Relaxed structures from a DFT study of O on Si's site at the I3 (T2) stacking fault on (0001) in Si (P63/mmc)

They can include metastable forms, forms that only their symmetry keeps from distorting, and reference structures, such as a clean host or a free molecule. Many lattices were held, and may come from another functional. Learned potentials proposed many of the starting structures, and made any amorphous part.

A periodic cell with the fault and a point defect at one site (1 O and 239 Si atoms), relaxed in r2SCAN:
240
Lattice="11.487 -6.632 0 0 13.264 0 0 0 31.6319" pbc="T T T"
Si 5.745 -3.316 0.028
Si 9.573 -3.315 0.025
Si 0 0.001 0.027
Si 3.83 0.001 0.026
Si 7.659 -0.001 0.028
Si 1.915 3.317 0.025
Si 5.742 3.316 0.028
Si 9.572 3.316 0.028
Si 0 6.631 0.029
Si 3.828 6.631 0.028
Si 7.658 6.634 0.026
Si 1.915 9.948 0.028
Si 9.575 -3.33 2.396
Si 3.829 -0.011 2.398
Si 7.661 -0.017 2.399
Si 1.914 3.302 2.395
Si 5.742 3.302 2.398
Si 9.572 3.301 2.398
Si 0.001 6.614 2.401
Si 3.828 6.616 2.399
Si 7.659 6.621 2.398
Si 1.916 9.934 2.398
Si 5.747 9.934 2.399
Si 0.001 13.251 2.397
Si 5.743 -1.12 3.195
Si 9.574 -1.125 3.205
Si 0.001 2.197 3.198
Si 3.826 2.198 3.203
Si 7.657 2.193 3.197
Si 1.915 5.507 3.205
Si 5.745 5.512 3.195
Si 9.573 5.512 3.197
Si 0.001 8.826 3.195
Si 3.832 8.826 3.197
Si 7.663 8.83 3.203
Si 1.915 12.144 3.196
Si 5.745 -1.133 5.564
Si 9.577 -1.143 5.579
Si 0.002 2.181 5.569
Si 3.823 2.188 5.576
Si 7.656 2.178 5.567
Si 1.914 5.489 5.579
Si 5.745 5.499 5.564
Si 9.572 5.5 5.567
Si 0.001 8.812 5.564
Si 3.833 8.811 5.567
Si 7.667 8.82 5.577
Si 1.917 12.132 5.567
Si 9.586 -3.354 6.399
Si 3.832 -0.027 6.365
Si 7.66 -0.036 6.368
Si 1.903 3.278 6.398
Si 5.742 3.288 6.367
Si 9.571 3.285 6.358
Si 0.001 6.601 6.371
Si 3.83 6.597 6.368
Si 7.657 6.605 6.365
Si 1.917 9.917 6.358
Si 5.747 9.92 6.367
Si 0.001 13.236 6.367
Si 7.657 -0.053 8.737
Si 3.83 -0.031 8.733
Si 5.742 3.282 8.736
Si 9.567 3.269 8.725
Si 0.002 6.59 8.74
Si 3.833 6.579 8.736
Si 7.659 6.602 8.733
Si 1.922 9.901 8.724
Si 5.748 9.913 8.736
Si 0.001 13.218 8.736
Si 9.601 -3.375 8.782
Si 1.889 3.257 8.782
Si 9.577 -1.151 9.546
Si 5.735 -1.142 9.544
Si 3.829 2.177 9.544
Si 7.651 2.16 9.519
Si 1.914 5.481 9.546
Si 5.755 5.49 9.545
Si 9.571 5.481 9.512
Si 0.001 8.805 9.522
Si 3.838 8.792 9.519
Si 7.661 8.81 9.544
Si 1.918 12.113 9.512
Si 0.002 2.115 9.652
Si 9.585 -1.16 11.917
Si 5.725 -1.144 11.92
Si 7.635 2.136 11.882
Si 3.819 2.179 11.914
Si 9.544 5.45 11.871
Si 1.906 5.472 11.917
Si 5.764 5.488 11.92
Si 0.001 8.808 11.889
Si 3.854 8.769 11.882
Si 7.67 8.811 11.915
Si 1.945 12.082 11.87
Si 0.001 2.025 12.082
Si 9.591 -3.371 12.729
Si 7.652 -0.06 12.701
Si 3.804 -0.027 12.714
Si 9.535 3.244 12.659
Si 1.898 3.261 12.729
Si 5.744 3.275 12.696
Si 0.001 6.606 12.693
Si 3.838 6.572 12.701
Si 7.684 6.605 12.715
Si 1.953 9.877 12.659
Si 5.744 9.907 12.696
Si 0.001 12.963 12.823
O 0 12.419 14.419
Si 5.748 -3.3 15.044
Si 7.608 0.008 15.05
Si 5.738 3.332 15.044
Si 9.54 3.3 15.002
Si 3.878 6.643 15.05
Si 0 6.67 15.039
Si 1.947 9.933 15.002
Si 9.592 -3.286 15.073
Si 3.651 0.039 15.065
Si 1.895 3.346 15.073
Si 7.836 6.671 15.066
Si 0 11.131 15.511
Si 3.82 -2.182 15.824
Si 5.654 1.12 15.835
Si 9.552 1.116 15.836
Si 7.668 4.449 15.825
Si 0 4.487 15.846
Si 1.938 7.75 15.836
Si 5.832 7.752 15.836
Si 9.805 -5.453 15.901
Si 7.655 -2.197 15.854
Si 1.682 1.179 15.9
Si 3.832 4.437 15.853
Si -0.001 11.198 17.996
Si 9.59 -5.455 18.233
Si 3.826 -2.174 18.193
Si 7.656 -2.162 18.217
Si 5.726 1.149 18.203
Si 1.896 1.178 18.232
Si 9.573 1.163 18.201
Si 0 4.481 18.216
Si 3.83 4.47 18.216
Si 7.66 4.457 18.193
Si 1.913 7.795 18.201
Si 5.76 7.78 18.204
Si 9.619 3.402 18.924
Si 1.867 10.034 18.924
Si 5.742 -3.273 19.001
Si 9.576 -3.251 19.022
Si 3.815 0.037 18.992
Si 0 0.052 19.027
Si 7.654 0.056 18.995
Si 1.911 3.381 19.021
Si 5.744 3.359 19.001
Si 0 6.689 19.001
Si 3.832 6.688 18.996
Si 7.672 6.669 18.992
Si 5.739 -3.275 21.35
Si 3.82 0.039 21.346
Si 7.655 0.044 21.346
Si 5.745 3.357 21.35
Si 9.593 3.372 21.3
Si 3.83 6.676 21.347
Si 7.665 6.671 21.346
Si 1.892 10.004 21.3
Si 9.573 -3.27 21.367
Si -0.001 0.029 21.371
Si 1.912 3.363 21.366
Si -0.001 6.679 21.351
Si 7.655 -4.383 22.145
Si 5.74 -1.063 22.141
Si 9.571 -1.058 22.15
Si 3.83 2.249 22.145
Si 7.675 2.261 22.119
Si 5.745 5.57 22.141
Si -0.001 8.892 22.133
Si 3.81 8.893 22.12
Si 1.915 -1.072 22.152
Si 0 2.247 22.151
Si 1.914 5.574 22.15
Si 9.571 5.56 22.152
Si 7.656 -4.392 24.517
Si 1.915 -1.079 24.521
Si 5.743 -1.074 24.514
Si 9.572 -1.072 24.52
Si -0.001 2.24 24.521
Si 3.83 2.24 24.516
Si 7.665 2.246 24.5
Si 1.913 5.56 24.52
Si 5.743 5.558 24.514
Si 9.571 5.553 24.521
Si -0.001 8.878 24.509
Si 3.82 8.878 24.5
Si 5.738 -3.288 25.309
Si 9.57 -3.286 25.317
Si -0.001 0.027 25.319
Si 3.829 0.028 25.318
Si 7.657 0.035 25.311
Si 11.486 0.034 25.316
Si 1.915 3.346 25.316
Si 5.747 3.344 25.309
Si 9.573 3.343 25.319
Si 3.828 6.667 25.311
Si 7.656 6.66 25.318
Si 1.912 9.975 25.319
Si 5.741 -3.3 27.682
Si 9.572 -3.299 27.686
Si 0 0.016 27.688
Si 3.829 0.016 27.687
Si 7.657 0.019 27.683
Si 1.915 3.333 27.686
Si 5.745 3.333 27.682
Si 9.573 3.331 27.689
Si 7.658 6.648 27.688
Si -0.001 6.651 27.686
Si 3.829 6.651 27.683
Si 1.914 9.963 27.689
Si 7.657 -4.405 28.485
Si 1.915 -1.09 28.488
Si 5.744 -1.091 28.486
Si 9.572 -1.088 28.485
Si 0 2.226 28.486
Si 3.83 2.227 28.485
Si 7.658 2.226 28.489
Si 1.915 5.544 28.485
Si 5.743 5.542 28.485
Si 9.572 5.542 28.488
Si 0 8.858 28.491
Si 3.829 8.858 28.488
Si 7.658 -4.419 30.856
Si 1.915 -1.104 30.859
Si 5.745 -1.104 30.858
Si 9.573 -1.103 30.856
Si 0.001 2.213 30.857
Si 3.83 2.213 30.856
Si 7.658 2.212 30.859
Si 1.915 5.529 30.856
Si 5.744 5.528 30.858
Si 9.573 5.529 30.859
Si 0 8.844 30.862
Si 3.83 8.844 30.859

A periodic cell with the fault and a point defect at one site (1 O and 239 Si atoms), relaxed in r2SCAN:
240
Lattice="11.487 -6.632 0 0 13.264 0 0 0 31.6319" pbc="T T T"
Si 11.483 -6.63 0.024
Si 5.738 -3.312 0.026
Si 9.569 -3.313 0.025
Si 3.825 0.003 0.022
Si 7.653 0.002 0.025
Si 11.483 0.003 0.025
Si 1.911 3.318 0.023
Si 5.738 3.318 0.025
Si 9.569 3.317 0.024
Si 3.824 6.636 0.025
Si 7.654 6.634 0.025
Si 1.91 9.95 0.022
Si 11.473 -6.624 2.394
Si 5.726 -3.306 2.398
Si 9.558 -3.306 2.395
Si 3.813 0.008 2.393
Si 7.641 0.009 2.397
Si 11.473 0.011 2.397
Si 1.901 3.323 2.395
Si 5.727 3.323 2.397
Si 9.56 3.324 2.395
Si 3.813 6.643 2.397
Si 7.642 6.64 2.395
Si 1.9 9.957 2.393
Si 7.641 -4.411 3.193
Si 11.472 -4.412 3.194
Si 1.899 -1.096 3.195
Si 5.724 -1.094 3.202
Si 9.556 -1.094 3.195
Si 3.812 2.216 3.201
Si 7.643 2.221 3.194
Si 11.474 2.223 3.201
Si 1.898 5.535 3.194
Si 5.726 5.536 3.195
Si 9.557 5.536 3.194
Si 3.81 8.854 3.201
Si 7.63 -4.405 5.563
Si 11.462 -4.406 5.564
Si 1.887 -1.089 5.566
Si 5.708 -1.087 5.575
Si 9.545 -1.086 5.565
Si 3.801 2.218 5.575
Si 7.633 2.228 5.564
Si 11.467 2.232 5.575
Si 1.887 5.541 5.564
Si 5.713 5.541 5.565
Si 9.547 5.541 5.564
Si 3.796 8.864 5.575
Si 11.46 -6.617 6.364
Si 5.715 -3.299 6.366
Si 9.545 -3.299 6.358
Si 3.789 0.01 6.393
Si 7.626 0.019 6.364
Si 11.462 0.018 6.365
Si 1.887 3.331 6.368
Si 5.715 3.329 6.365
Si 9.546 3.332 6.368
Si 7.629 6.647 6.358
Si 3.797 6.65 6.364
Si 1.885 9.978 6.393
Si 11.449 -6.61 8.732
Si 5.704 -3.294 8.734
Si 9.535 -3.289 8.726
Si 7.615 0.03 8.733
Si 11.456 0.022 8.734
Si 1.879 3.329 8.74
Si 5.709 3.331 8.734
Si 9.544 3.34 8.74
Si 3.781 6.654 8.732
Si 7.616 6.651 8.726
Si 3.768 0.009 8.776
Si 1.876 9.997 8.776
Si 7.621 -4.4 9.517
Si 11.442 -4.405 9.525
Si 5.705 -1.084 9.54
Si 9.533 -1.073 9.516
Si 3.796 2.227 9.543
Si 7.63 2.24 9.542
Si 11.457 2.231 9.543
Si 1.875 5.537 9.542
Si 5.696 5.545 9.516
Si 9.536 5.558 9.525
Si 3.791 8.866 9.54
Si 1.836 -1.06 9.637
Si 7.622 -4.4 11.884
Si 11.419 -4.383 11.896
Si 5.689 -1.084 11.91
Si 9.517 -1.043 11.879
Si 3.79 2.22 11.914
Si 11.46 2.24 11.914
Si 7.634 2.257 11.917
Si 1.862 5.525 11.916
Si 5.663 5.544 11.879
Si 9.506 5.568 11.896
Si 3.784 8.879 11.909
Si 1.746 -1.007 12.064
Si 5.716 -3.3 12.687
Si 9.522 -3.244 12.652
Si 3.768 0.012 12.718
Si 7.608 0.045 12.697
Si 11.447 0.024 12.693
Si 1.864 3.302 12.708
Si 5.704 3.338 12.693
Si 9.56 3.367 12.708
Si 7.57 6.64 12.652
Si 3.765 6.653 12.697
Si 1.874 9.995 12.718
Si 11.244 -6.491 12.887
Si 5.781 -3.338 15.033
Si 9.576 -3.308 14.99
Si 7.714 0.051 15.046
Si 5.758 3.31 15.041
Si 0.013 6.623 15.041
Si 3.813 6.558 15.045
Si 7.653 6.625 14.99
Si 3.886 -0.034 15.058
Si 1.823 3.103 15.055
Si 9.711 3.502 15.056
Si 1.973 9.916 15.058
Si 9.661 -5.578 15.534
O 0.76 -0.439 15.635
Si 3.891 -2.246 15.839
Si 7.686 -2.197 15.824
Si 5.778 1.107 15.847
Si 9.649 1.212 15.827
Si 3.774 4.302 15.827
Si 0.006 4.392 15.819
Si 7.686 4.431 15.819
Si 1.931 7.707 15.847
Si 5.746 7.706 15.824
Si 1.876 0.8 15.914
Si 0.245 11.239 15.915
Si 9.671 -5.583 18.002
Si 3.871 -2.234 18.211
Si 7.699 -2.236 18.191
Si 1.96 1.074 18.25
Si 5.783 1.086 18.213
Si 9.613 1.101 18.198
Si 0.026 4.404 18.189
Si 3.854 4.389 18.198
Si 7.686 4.408 18.189
Si 1.951 7.713 18.213
Si 5.787 7.715 18.191
Si 0.051 11.03 18.251
Si 9.615 -3.385 18.926
Si 7.74 6.63 18.926
Si 5.786 -3.34 18.993
Si 0.029 -0.016 19.011
Si 3.879 -0.028 19.02
Si 7.704 -0.023 18.988
Si 1.939 3.3 18.998
Si 5.777 3.299 18.996
Si 9.6 3.304 18.998
Si 0.032 6.612 18.996
Si 3.872 6.604 18.988
Si 1.964 9.919 19.02
Si 9.604 -3.359 21.3
Si 5.779 -3.336 21.345
Si 7.694 -0.019 21.341
Si 1.94 3.297 21.349
Si 5.776 3.3 21.346
Si 9.601 3.304 21.349
Si 0.03 6.612 21.346
Si 3.863 6.611 21.341
Si 7.711 6.626 21.3
Si 0.021 -0.012 21.36
Si 3.867 -0.021 21.364
Si 1.952 9.926 21.364
Si 7.694 -4.442 22.131
Si 1.942 -1.121 22.143
Si 5.782 -1.126 22.146
Si 9.604 -1.142 22.118
Si 0.025 2.196 22.146
Si 3.859 2.197 22.143
Si 7.689 2.192 22.141
Si 1.947 5.509 22.141
Si 5.791 5.518 22.118
Si 9.598 5.513 22.146
Si 0.027 8.824 22.143
Si 3.867 8.82 22.146
Si 7.682 -4.435 24.506
Si 1.934 -1.116 24.515
Si 5.767 -1.119 24.516
Si 9.594 -1.126 24.498
Si 0.018 2.201 24.517
Si 3.85 2.202 24.514
Si 7.679 2.197 24.512
Si 1.937 5.516 24.512
Si 5.773 5.519 24.498
Si 9.59 5.516 24.517
Si 0.019 8.83 24.514
Si 3.853 8.829 24.516
Si 5.767 -3.329 25.313
Si 9.59 -3.328 25.316
Si 0.018 -0.01 25.315
Si 3.85 -0.01 25.312
Si 7.682 -0.014 25.309
Si 1.933 3.306 25.314
Si 5.765 3.309 25.308
Si 9.59 3.305 25.314
Si 0.017 6.617 25.308
Si 3.854 6.618 25.309
Si 7.677 6.623 25.316
Si 1.934 9.936 25.312
Si 5.754 -3.322 27.683
Si 9.58 -3.321 27.686
Si 0.009 -0.005 27.684
Si 3.839 -0.005 27.683
Si 7.67 -0.006 27.681
Si 1.923 3.311 27.684
Si 5.754 3.313 27.68
Si 9.581 3.311 27.684
Si 0.008 6.625 27.68
Si 3.84 6.625 27.681
Si 7.667 6.628 27.686
Si 1.924 9.942 27.682
Si 7.666 -4.425 28.488
Si 1.923 -1.11 28.483
Si 5.753 -1.11 28.482
Si 9.581 -1.11 28.486
Si 0.008 2.207 28.485
Si 3.838 2.207 28.482
Si 7.666 2.206 28.483
Si 1.923 5.523 28.483
Si 5.752 5.522 28.486
Si 9.58 5.522 28.485
Si 0.008 8.837 28.482
Si 3.838 8.837 28.482
Si 7.654 -4.419 30.858
Si 11.484 -4.419 30.856
Si 1.912 -1.104 30.854
Si 5.741 -1.104 30.854
Si 9.57 -1.103 30.857
Si 3.827 2.213 30.853
Si 7.655 2.212 30.855
Si 11.484 2.212 30.853
Si 1.912 5.529 30.855
Si 5.74 5.528 30.857
Si 9.57 5.528 30.856
Si 3.826 8.845 30.854

A periodic cell with the fault and a point defect at one site (1 O and 239 Si atoms), relaxed in r2SCAN:
240
Lattice="11.487 -6.632 0 0 13.264 0 0 0 31.6319" pbc="T T T"
Si 5.743 -3.316 0.033
Si 9.571 -3.315 0.027
Si 0 0 0.027
Si 3.831 0.001 0.028
Si 7.658 -0.001 0.033
Si 1.916 3.317 0.028
Si 5.745 3.316 0.033
Si 9.573 3.314 0.028
Si 0 6.631 0.033
Si 3.829 6.632 0.033
Si 7.657 6.632 0.027
Si 1.915 9.946 0.027
Si 5.743 -3.316 2.404
Si 9.569 -3.314 2.396
Si 0 0 2.395
Si 3.833 0.001 2.396
Si 7.658 -0.001 2.403
Si 1.918 3.319 2.396
Si 5.744 3.316 2.404
Si 9.571 3.311 2.396
Si 0 6.63 2.404
Si 3.829 6.631 2.403
Si 7.654 6.633 2.396
Si 1.915 9.943 2.396
Si 7.658 -4.422 3.201
Si 1.919 -1.109 3.184
Si 5.744 -1.105 3.204
Si 9.571 -1.106 3.204
Si 0 2.216 3.184
Si 3.829 2.21 3.201
Si 7.658 2.209 3.204
Si 1.915 5.526 3.204
Si 5.743 5.527 3.204
Si 9.568 5.523 3.184
Si 0 8.842 3.2
Si 3.829 8.841 3.204
Si 1.922 -1.111 5.548
Si 0 2.219 5.548
Si 9.565 5.522 5.548
Si 7.657 -4.421 5.571
Si 5.743 -1.104 5.576
Si 9.57 -1.108 5.576
Si 3.829 2.211 5.572
Si 7.66 2.209 5.576
Si 1.916 5.525 5.576
Si 5.743 5.528 5.576
Si 0 8.841 5.571
Si 3.827 8.841 5.576
Si 0 -0.001 6.302
Si 5.741 -3.316 6.372
Si 9.574 -3.321 6.371
Si 3.823 -0.001 6.371
Si 7.657 -0.001 6.384
Si 1.911 3.311 6.371
Si 5.745 3.316 6.372
Si 9.575 3.319 6.37
Si -0.001 6.629 6.372
Si 3.828 6.631 6.384
Si 7.662 6.631 6.37
Si 1.911 9.951 6.37
Si -0.001 13.263 8.647
Si 9.575 -3.326 8.743
Si 3.819 0.002 8.743
Si 1.911 3.306 8.743
Si 5.748 3.319 8.742
Si 9.578 3.321 8.742
Si -0.001 6.625 8.742
Si 7.666 6.634 8.742
Si 1.907 9.954 8.742
Si 5.737 9.95 8.742
Si 7.657 -0.001 8.759
Si 3.828 6.631 8.759
Si 7.653 -4.419 9.538
Si 1.882 -1.088 9.526
Si 5.73 -1.103 9.545
Si 9.575 -1.119 9.545
Si -0.001 2.172 9.527
Si 3.833 2.213 9.538
Si 7.666 2.219 9.545
Si 1.91 5.513 9.545
Si 5.756 5.529 9.545
Si 9.603 5.544 9.524
Si 0 8.837 9.538
Si 3.819 8.851 9.545
Si 7.641 -4.412 11.907
Si 9.591 -1.184 11.914
Si 5.664 -1.083 11.914
Si -0.001 1.903 11.885
Si 3.845 2.22 11.907
Si 7.716 2.266 11.914
Si 1.894 5.448 11.914
Si 5.821 5.549 11.914
Si 9.837 5.678 11.881
Si -0.001 8.823 11.907
Si 3.77 8.898 11.914
Si 1.645 12.311 11.884
O 11.485 6.627 12.032
Si 9.622 -3.447 12.704
Si 5.72 -3.304 12.706
Si 3.688 0.021 12.703
Si 7.657 0 12.693
Si 1.863 3.185 12.704
Si 5.765 3.329 12.706
Si 9.659 3.424 12.703
Si -0.001 6.606 12.706
Si 3.829 6.632 12.693
Si 7.796 6.653 12.703
Si 1.826 10.056 12.703
Si 0.001 0.003 15.029
Si 7.658 0.001 15.043
Si 3.829 6.633 15.043
Si 5.738 -3.312 15.054
Si 9.579 -3.345 15.056
Si 3.799 0.01 15.056
Si 1.908 3.287 15.056
Si 5.749 3.32 15.054
Si 9.595 3.338 15.055
Si 0 6.626 15.054
Si 7.688 6.641 15.056
Si 1.892 9.969 15.056
Si 3.82 -2.206 15.841
Si 7.665 -2.215 15.829
Si 5.735 1.101 15.829
Si 9.573 1.115 15.829
Si 0 4.412 15.841
Si 3.821 4.417 15.829
Si 7.666 4.426 15.84
Si 1.914 7.747 15.829
Si 5.752 7.734 15.829
Si 9.606 -5.545 15.868
Si 1.882 1.088 15.87
Si 0 11.093 15.867
Si 9.575 -5.527 18.235
Si 3.826 -2.208 18.215
Si 7.662 -2.212 18.206
Si 1.913 1.105 18.236
Si 5.74 1.104 18.206
Si 9.573 1.11 18.206
Si 0 4.418 18.215
Si 3.826 4.42 18.206
Si 7.661 4.424 18.215
Si 1.915 7.742 18.206
Si 5.747 7.736 18.206
Si 0 11.057 18.233
Si 5.745 -3.316 19
Si 9.573 -3.314 19.014
Si 0 0.001 19.026
Si 3.831 0.001 19.014
Si 7.659 0.001 18.999
Si 1.915 3.318 19.015
Si 5.743 3.316 19
Si 9.573 3.316 19.013
Si 0.001 6.633 19
Si 3.83 6.633 18.999
Si 7.658 6.632 19.014
Si 1.915 9.948 19.013
Si 5.745 -3.316 21.354
Si 9.573 -3.312 21.364
Si 0 0 21.372
Si 3.832 -0.002 21.364
Si 7.658 0.001 21.353
Si 1.914 3.32 21.364
Si 5.742 3.316 21.354
Si 9.57 3.316 21.363
Si 0 6.634 21.354
Si 3.829 6.632 21.353
Si 7.656 6.631 21.363
Si 1.918 9.947 21.363
Si 7.658 -4.421 22.153
Si 1.917 -1.106 22.159
Si 5.747 -1.107 22.153
Si 9.573 -1.101 22.153
Si 0 2.213 22.159
Si 3.83 2.211 22.154
Si 7.656 2.21 22.153
Si 1.915 5.531 22.154
Si 5.741 5.525 22.153
Si 9.571 5.526 22.158
Si 0.001 8.843 22.153
Si 3.832 8.842 22.153
Si 7.659 -4.421 24.525
Si 1.917 -1.106 24.528
Si 5.746 -1.106 24.524
Si 9.574 -1.102 24.524
Si 0.001 2.213 24.528
Si 3.83 2.211 24.525
Si 7.657 2.211 24.524
Si 1.915 5.53 24.525
Si 5.743 5.526 24.524
Si 9.572 5.526 24.528
Si 0.001 8.844 24.525
Si 3.832 8.842 24.524
Si 5.745 -3.316 25.325
Si 9.572 -3.314 25.324
Si 0.001 0 25.325
Si 3.832 0 25.324
Si 7.659 0.001 25.325
Si 1.916 3.318 25.324
Si 5.743 3.316 25.325
Si 9.572 3.315 25.324
Si 0.001 6.633 25.325
Si 3.83 6.633 25.325
Si 7.657 6.632 25.324
Si 1.916 9.947 25.324
Si 5.744 -3.316 27.693
Si 9.572 -3.315 27.693
Si 0 0 27.694
Si 3.831 0 27.693
Si 7.658 0 27.693
Si 1.915 3.317 27.694
Si 5.744 3.316 27.693
Si 9.572 3.315 27.693
Si 0.001 6.632 27.693
Si 3.829 6.632 27.694
Si 7.657 6.632 27.693
Si 1.916 9.947 27.693
Si 7.658 -4.421 28.492
Si 1.916 -1.105 28.492
Si 5.745 -1.106 28.493
Si 9.573 -1.104 28.493
Si 0 2.212 28.492
Si 3.83 2.211 28.493
Si 7.658 2.21 28.493
Si 1.915 5.528 28.493
Si 5.743 5.526 28.493
Si 9.572 5.526 28.492
Si 0.001 8.843 28.492
Si 3.83 8.842 28.493
Si 7.657 -4.421 30.861
Si 1.916 -1.106 30.862
Si 5.745 -1.106 30.863
Si 9.573 -1.104 30.863
Si 0 2.212 30.862
Si 3.831 2.211 30.861
Si 7.658 2.21 30.863
Si 1.915 5.528 30.863
Si 5.743 5.526 30.863
Si 9.572 5.526 30.862
Si 0.001 8.841 30.861
Si 3.83 8.842 30.863
